Simulation summary

crystal & method & remark & per-path rate constant for hopping along the foot of the step at 25 °C [s⁻¹] & per-path rate constant for hopping along the foot of the step at 100 °C [s⁻¹] & per-path rate constant for hopping along the foot of the step at 250 °C [s⁻¹] & per-path rate constant for hopping along the foot of the step at 400 °C [s⁻¹] \\
\hline
a single Cu adatom at a B step (with a triangular microfacet), with Ta in every second site of its edge, of Cu(111) & transition-state theory on RPBE with r2SCAN+rVV10's prefactor & the same calculation in r2SCAN+rVV10 missed its lab check on barriers; the adatom is metastable, as it's lower once it enters or rearranges the surface; the added element's arrangement is assumed & 1600 & 110000 & 1.5e+07 & 2.3e+08 \\
homoepitaxial Mo adatom at a close-packed step of Mo(110), Sb solute atoms sitting in every other site of the step edge & transition-state theory on RPBE with r2SCAN+rVV10's prefactor & the same calculation in r2SCAN+rVV10 missed its lab check on barriers; the adatom is metastable, as it's lower once it enters or rearranges the surface; the added element's arrangement is assumed & 3.0 & 700 & 350000 & 1.1e+07 \\
isolated Cu adatom at the B-type step (triangular microfacet) on Ru(0001) & transition-state theory on r2SCAN+rVV10 with PBEsol's prefactor & this method missed its lab check on barriers; the slab's magnetism may be an artefact & 15000 & 660000 & 4.8e+07 & 5.2e+08 \\
isolated Ir adatom at an W-alloyed B-type step edge on Ir(111) (W in alternate edge sites) & transition-state theory on RPBE with r2SCAN+rVV10's prefactor & the same calculation in r2SCAN+rVV10 missed its lab check on barriers; the added element's arrangement is assumed & 1.3e-07 & 0.00095 & 24 & 6500 \\